Task: estimate the r²SCAN+rVV10 result for rock-salt LaO (space group Fm-3m).
Answer: net spin moment 0.00 Bohr magnetons per atom

Task: estimate the r2SCAN result for SrAu2Ga2 (space group P4/nmm).
Answer: calculated band-gap energy 0.00 eV

Q: What does r²SCAN+rVV10 give for Sr2Ca2As2O (space group I4/mmm)?
A: The aa component of the lattice thermal conductivity tensor at 300 K (BTE with r2SCAN force constants) is 4.70 W/(m·K), the component of the lattice thermal conductivity tensor along b at 300 K (DFT-r2SCAN, BTE) is 4.70 W/(m·K), the lattice thermal conductivity along the c axis at 300 K (BTE, r2SCAN) is 3.34 W/(m·K), the thermal-conductivity-weighted median phonon mean free path at 300 K from r2SCAN BTE calculations is 28.3 nm, the directionally averaged lattice thermal conductivity κ_l at 300 K for a monoisotopic composition (Peierls–Boltzmann equation, r2SCAN) is 4.28 W/(m·K) and the r2SCAN BTE 4ph share of heat-carrying phonon scattering at T = 300 K is 11.5 %.

Task: estimate the AMSET without the carriers' screening of phonons (r²SCAN's bands fitted to HSE06's, with spin-orbit coupling) result for Mg2Sn2As3P (space group C2) (temperature: 900, bands: hse06, carriers: electrons, doping: 19).
Answer: POP share of the total electron scattering rate at 900 K (pure crystal) 93 %, 1/τ_POP (electrons, pure crystal, 900 K) 41.2 per ps, n-type electrical conductivity from AMSET at a carrier density of 10¹⁹ cm⁻³ and T = 900 K 253 S/cm and AMSET-predicted Seebeck coefficient α at 900 K for 10¹⁹ cm⁻³ electron doping -190 μV K⁻¹

Q: What does HSE06 give for ordered Mg0.5Zn0.5O (space group Pmc2_1) (remark: without LO-TO splitting)?
A: The maximum zone-center phonon frequency (no LO-TO splitting) is 564 cm-1.

Q: What does HSE06 give for BeCl6Li4 (space group Cc)?
A: The calculated direct gap E_g^dir is 7.37 eV.

In the lab, LiTaO3 (R3c) shows a density of 7450 kg/m³, or 7.45 g/cm³ (single crystal, trigonal 3m).
Q: What does r2SCAN give for ferroelectric lithium metatantalate?
A: The mass per unit volume is 7.45 g/cm³, the energy above the convex hull of competing phases is -38 meV atom⁻¹ and the cohesive energy per atom is 6.56 eV per atom.

Task: estimate the r²SCAN with the gap of HSE06, with independent particles result for GaO5SrTa (space group C2/c).
Answer: 193 nm k value of the film 0.80 and film refractive index at 193 nm 2.92

Task: estimate the r2SCAN result for Co2Ge3 (space group C2/c) (remark: the magnetic order is undecided).
Answer: net spin moment 0.03 Bohr magnetons per atom

Q: What does HSE06 give for benitoite-type BaO9Si4?
A: The calculated direct gap E_g^dir is 6.40 eV, the mass per unit volume is 3.80 g/cm³ and the energy above the convex hull of competing phases is 25 meV atom⁻¹.

Q: What does isotropic Eliashberg theory in PBEsol give for AuBa2In5 (space group Amm2)?
A: The superconducting critical temperature T_c from the isotropic Eliashberg equations is 0.4 K.

Q: What does r²SCAN+rVV10 give for the (11-20) surface of Bi3InS6 (space group R3m)?
A: The surface energy γ is 0.61 J/m^2.

Q: What does r2SCAN give for MgCd2Se3 (space group Cc)?
A: The volume per atom is 27.9 A^3/atom.

Task: estimate the r²SCAN+rVV10 result for CuIn2Y (space group Cmcm).
Answer: ΔH_f -0.45 eV per atom

Q: What does r2SCAN give for ordered Sn0.75Si0.25O2 (space group Immm)?
A: The ΔH_f is -2.02 eV per atom.

When Bi2Se2Te (R-3m) is measured, the formation enthalpy is -128 kJ/mol.
Task: estimate the HSE06+D3 result for Bi2Se2Te (space group R3m).
Answer: ΔH_f -0.38 eV per atom